First-principles data

Task: estimate the r2SCAN result for glide on (111) with slip vector 1/2[1-10] in In1 P1 (F-43m) (in the shuffle set, with 2×10²⁰ free electrons per cm³) (remark: not checked against measurements).
Answer: unstable stacking fault energy γ_usf with in-plane relaxation also allowed 856 mJ/m² and normalised shear displacement at the peak of the γ-line, relaxed laterally and along the normal 0.5

Q: What does LDA on r²SCAN geometries give for slip by 1/3[-1-123] on (11-22) in InAs (P63mc) (between atomic planes 1.38 Å apart) (remark: not checked against measurements)?
A: The unstable stacking fault energy γ_usf with in-plane relaxation also allowed is 1324 mJ/m².

Q: What does LDA on r²SCAN geometries give for [100](001) slip in Co1 Si2 (Fm-3m) (between atomic planes 1.36 Å apart, under 2% compressive biaxial strain in the plane) (remark: not checked against measurements)?
A: The γ_usf with in-plane atomic positions held fixed and relaxation along the plane normal is 2208 mJ/m².

Task: estimate the LDA on r²SCAN geometries result for glide on (111) with slip vector 1/2[1-10] in Be1 Se1 (F-43m) (in the glide set) (remark: not checked against measurements).
Answer: unstable stacking fault energy γ_usf with in-plane relaxation also allowed 1115 mJ/m²

Q: What does r2SCAN give for [001](110) slip in Nb (Im-3m) (remark: not checked against measurements)?
A: The γ_usf with in-plane atomic positions held fixed and relaxation along the plane normal is 1377 mJ/m², the fraction of the full slip at which the generalized stacking fault energy peaks, relaxed only along the normal is 0.5 and the theoretical shear strength from the maximum slope of the γ-surface slip path, with relaxation only perpendicular to the slip plane is 14.58 GPa.

Q: What does PBEsol on r²SCAN geometries give for glide on (111) with slip vector 1/2[1-10] in Ga1 P1 (F-43m) (in the shuffle set, under 2% tensile biaxial strain in the plane) (remark: not checked against measurements)?
A: The γ_usf with in-plane atomic positions held fixed and relaxation along the plane normal is 1419 mJ/m².

Q: What does LDA on r²SCAN geometries give for glide on (111) with slip vector 1/2[1-10] in Te1 Zn1 (F-43m) (in the shuffle set, under 3% compressive strain along the plane's normal, counting the work against that constant stress) (remark: not checked against measurements)?
A: The unstable stacking fault energy γ_usf with in-plane relaxation also allowed is 629 mJ/m².

Q: What does r2SCAN give for glide on (10-10) with slip vector 1/3[-12-10] in C1 Si1 (P63mc) (between atomic planes 0.89 Å apart, between its closer planes) (remark: not checked against measurements)?
A: The unstable stacking fault energy γ_usf with in-plane relaxation also allowed is 3872 mJ/m² and the normalised shear displacement at the peak of the γ-line, relaxed laterally and along the normal is 0.5.

Task: estimate the PBEsol on r²SCAN geometries result for glide on (111) with slip vector 1/6[11-2] in Be1 Te1 (F-43m) (in the glide set, beside an intrinsic fault, as in twinning) (remark: not checked against measurements).
Answer: unstable stacking fault energy γ_usf relative to the perfect crystal, relaxed only along the fault normal 926 mJ/m² and generalised planar fault energy at full slip, measured from the fault-free crystal, with relaxation restricted to the normal direction 11.0 mJ/m²

Q: What does r2SCAN give for glide on (110) with slip vector 1/2[1-11] in Al1 Fe1 (Pm-3m) (remark: not checked against measurements)?
A: The unstable stacking fault energy γ_usf with in-plane relaxation also allowed is 781 mJ/m² and the normalised shear displacement at the peak of the γ-line, relaxed laterally and along the normal is 0.52.

Q: What does HSE06 on r²SCAN geometries give for slip by 1/3[-12-10] on (10-10) in GaN (P63mc) (between atomic planes 1.82 Å apart, under 2% tensile biaxial strain in the plane) (remark: not checked against measurements)?
A: The γ_usf with in-plane atomic positions held fixed and relaxation along the plane normal is 2724 mJ/m².

Q: What does HSE06 on r²SCAN geometries give for slip by 1/6[11-2] on (111) in CdTe (F-43m) (in the glide set, under 3% tensile strain along the plane's normal, counting the work against that constant stress) (remark: not checked against measurements)?
A: The γ_usf with in-plane atomic positions held fixed and relaxation along the plane normal is 426 mJ/m² and the GSFE at full slip (normal relaxation only) is 9.0 mJ/m².

Task: estimate the HSE06 on r²SCAN geometries result for slip by 1/6[11-2] on (111) in CdS (F-43m) (in the glide set) (remark: not checked against measurements).
Answer: γ_usf with in-plane atomic positions held fixed and relaxation along the plane normal 591 mJ/m² and GSFE at full slip (normal relaxation only) -9.4 mJ/m²

Q: What does RPBE on r²SCAN geometries give for glide on (111) with slip vector 1/6[11-2] in Au (Fm-3m) (beside an intrinsic fault, as in twinning) (remark: not checked against measurements)?
A: The unstable stacking fault energy γ_usf relative to the perfect crystal, relaxed only along the fault normal is 77.8 mJ/m² and the generalised planar fault energy at full slip, measured from the fault-free crystal, with relaxation restricted to the normal direction is 25.4 mJ/m².

Q: What does LDA on r²SCAN geometries give for glide on (111) with slip vector 1/6[11-2] in Pd (Fm-3m) (beside an intrinsic fault, as in twinning) (remark: not checked against measurements)?
A: The unstable stacking fault energy γ_usf relative to the perfect crystal, relaxed only along the fault normal is 348 mJ/m² and the generalised planar fault energy at full slip, measured from the fault-free crystal, with relaxation restricted to the normal direction is 175 mJ/m².

Task: estimate the RPBE on r²SCAN geometries result for glide on (111) with slip vector 1/6[11-2] in Rh (Fm-3m) (under 3% tensile strain along the plane's normal, counting the work against that constant stress) (remark: not checked against measurements).
Answer: γ_usf with in-plane atomic positions held fixed and relaxation along the plane normal 336 mJ/m² and GSFE at full slip (normal relaxation only) 174 mJ/m²

Q: What does r2SCAN give for glide on (01-10) with slip vector 1/3[2-1-10] in Si2 Ta1 (P6222) (between atomic planes 0.66 Å apart) (remark: not checked against measurements)?
A: The γ_usf with in-plane atomic positions held fixed and relaxation along the plane normal is 2927 mJ/m², the fraction of the full slip at which the generalized stacking fault energy peaks, relaxed only along the normal is 0.28 and the theoretical shear strength from the maximum slope of the γ-surface slip path, with relaxation only perpendicular to the slip plane is 38.88 GPa.

Task: estimate the RPBE on r²SCAN geometries result for slip by [001] on (100) in RuSi (Pm-3m) (remark: not checked against measurements).
Answer: γ_usf with in-plane atomic positions held fixed and relaxation along the plane normal 1155 mJ/m²

Task: estimate the r2SCAN result for slip by 1/3[1-100] on (0001) in Sc (P63/mmc) (remark: not checked against measurements).
Answer: γ_usf with in-plane atomic positions held fixed and relaxation along the plane normal 250 mJ/m², fraction of the full slip at which the generalized stacking fault energy peaks, relaxed only along the normal 0.64, theoretical shear strength from the maximum slope of the γ-surface slip path, with relaxation only perpendicular to the slip plane 3.43 GPa and GSFE at full slip (normal relaxation only) 193 mJ/m²

Task: estimate the RPBE on r²SCAN geometries result for glide on (111) with slip vector 1/6[11-2] in Al1 Ti1 (P4/mmm) (under 3% compressive strain along the plane's normal, counting the work against that constant stress) (remark: not checked against measurements).
Answer: γ_usf with in-plane atomic positions held fixed and relaxation along the plane normal 384 mJ/m² and GSFE at full slip (normal relaxation only) 168 mJ/m²

Task: estimate the RPBE on r²SCAN geometries result for glide on (112) with slip vector 1/2[11-1] in Al1 Ru1 (Pm-3m) (remark: not checked against measurements).
Answer: γ_usf with in-plane atomic positions held fixed and relaxation along the plane normal 1140 mJ/m² and GSFE at full slip (normal relaxation only) 945 mJ/m²

Q: What does HSE06 on r²SCAN geometries give for glide on (0001) with slip vector 1/3[2-1-10] in B1 N1 (P63mc) (in the shuffle set) (remark: not checked against measurements)?
A: The γ_usf with in-plane atomic positions held fixed and relaxation along the plane normal is 7798 mJ/m².

Q: What does LDA on r²SCAN geometries give for slip by 1/2[1-10] on (111) in NiSi2 (Fm-3m) (between atomic planes 1.58 Å apart, under 2% tensile biaxial strain in the plane) (remark: not checked against measurements)?
A: The γ_usf with in-plane atomic positions held fixed and relaxation along the plane normal is 1191 mJ/m².

Task: estimate the RPBE on r²SCAN geometries result for glide on (110) with slip vector 1/2[1-11] in Al1 Ni1 (Pm-3m) (under 3% tensile strain along the plane's normal, counting the work against that constant stress) (remark: not checked against measurements).
Answer: γ_usf with in-plane atomic positions held fixed and relaxation along the plane normal 621 mJ/m² and GSFE at full slip (normal relaxation only) 558 mJ/m²